Calculated properties

compound; symmetry; functional; result
Bi5 Se8; F4̄3m, No. 216; r2SCAN+rVV10; electronic density of states N(E_F) with SO coupling 0.59 per eV per atom
Mg1 Ni6 Sn1; P6̄m2, No. 187; r2SCAN; electronic density of states N(E_F) with SO coupling 0.71 per eV per atom
Ag5 Al1 Au2; Pbam, No. 55; r2SCAN; electronic density of states N(E_F) with SO coupling 0.25 per eV per atom
Ca5 Ga2 Sb1; I4/mcm, No. 140; r2SCAN; electronic density of states N(E_F) with SO coupling 0.43 per eV per atom
In3 Sb1 Te2; I4/mmm, No. 139; r2SCAN+rVV10; electronic density of states N(E_F) with SO coupling 0.30 per eV per atom
Ir1 Rh5; Amm2, No. 38; r2SCAN; "electronic density of states N(E_F) with SO coupling 1.48 per eV per atom; E_coh with spin-orbit coupling 5.41 eV/atom"
La4Au3Ga; Pmm2; r2SCAN; electronic density of states N(E_F) with SO coupling 0.83 per eV per atom
Ag2 Al1 Ba1 Te4; I4̄2m, No. 121; r2SCAN+rVV10; electronic density of states N(E_F) with SO coupling 0.41 per eV per atom
Pd1 Pt1 Sc1 Sn1; F4̄3m, No. 216; r2SCAN; electronic density of states N(E_F) with SO coupling 0.42 per eV per atom
La4 Mg1 Pt1; F4̄3m, No. 216; r2SCAN; "electronic density of states N(E_F) with SO coupling 0.97 per eV per atom; E_coh with spin-orbit coupling 4.23 eV/atom"
Al1 In2 Ir2 Pd1 Zr3; Amm2, No. 38; r2SCAN; electronic density of states N(E_F) with SO coupling 0.28 per eV per atom
Ag1 Pd1 Sb2 Sr1; I4̄m2, No. 119; r2SCAN+rVV10; electronic density of states N(E_F) with SO coupling 0.24 per eV per atom
Al2 Au3 Sc1; P6₃/mmc, No. 194; r2SCAN; electronic density of states N(E_F) with SO coupling 0.27 per eV per atom
Au1 Ca6 Ir1; P3̄1c, No. 163; r2SCAN; electronic density of states N(E_F) with SO coupling 0.63 per eV per atom
Fe1 Ga5 U1; P4/mmm, No. 123; r2SCAN; electronic density of states N(E_F) with SO coupling 0.44 per eV per atom
Hf3 Ir2 Mn1; Cmmm, No. 65; r2SCAN; "electronic density of states N(E_F) with SO coupling 0.28 per eV per atom; E_coh with spin-orbit coupling 6.42 eV/atom"
Au2 Ca6 S1; P2₁/c, No. 14; r2SCAN; electronic density of states N(E_F) with SO coupling 0.63 per eV per atom
MgCoSb; R-3m; r2SCAN; electronic density of states N(E_F) with SO coupling 0.48 per eV per atom
Ge1 Se3 Te4 Y8; R3̄m, No. 166; r2SCAN+rVV10; electronic density of states N(E_F) with SO coupling 0.40 per eV per atom
As2 P1 Te3 Y6; C2/m, No. 12; r2SCAN+rVV10; electronic density of states N(E_F) with SO coupling 0.35 per eV per atom
HfTi5; P-62m; r2SCAN; "electronic density of states N(E_F) with SO coupling 0.89 per eV per atom; E_coh with spin-orbit coupling 4.85 eV/atom"
Pt4 Ru5; I4/mmm, No. 139; r2SCAN; "electronic density of states N(E_F) with SO coupling 0.85 per eV per atom; E_coh with spin-orbit coupling 5.69 eV/atom"
Si4 Ta3 Ti2; P2₁/c, No. 14; r2SCAN; "electronic density of states N(E_F) with SO coupling 0.36 per eV per atom; E_coh with spin-orbit coupling 6.30 eV/atom"
Ca1 In1 Pt2 Sn1; P2₁/m, No. 11; r2SCAN; electronic density of states N(E_F) with SO coupling 0.43 per eV per atom
N4 Np1 Ta2; Cmcm, No. 63; r2SCAN; electronic density of states N(E_F) with SO coupling 0.13 per eV per atom
Y6Sb3As2Se; C2/m; r2SCAN+rVV10; electronic density of states N(E_F) with SO coupling 0.18 per eV per atom
Cs4 Np3 O10; I4/mmm, No. 139; r2SCAN; electronic density of states N(E_F) with SO coupling 0.17 per eV per atom
Ag1 Au2 Ca8; Cm, No. 8; r2SCAN; electronic density of states N(E_F) with SO coupling 0.76 per eV per atom
Au1 Zn3; Pmmn, No. 59; r2SCAN; electronic density of states N(E_F) with SO coupling 0.21 per eV per atom
Y3Sb2Se; Immm; r2SCAN+rVV10; electronic density of states N(E_F) with SO coupling 0.28 per eV per atom
Rh6IrPt5; Immm; r2SCAN; "electronic density of states N(E_F) with SO coupling 1.41 per eV per atom; E_coh with spin-orbit coupling 5.34 eV/atom"
Pu1 Te3 Tl2; C2/m, No. 12; r2SCAN+rVV10; electronic density of states N(E_F) with SO coupling 0.57 per eV per atom